First-principles data

| formula | symmetry | case | method | work function [eV] |
|---|---|---|---|---|
| MoReS4 | Cm, monoclinic | two-dimensional structure, 1-layer slab | PBE+D3(BJ) | 4.48 |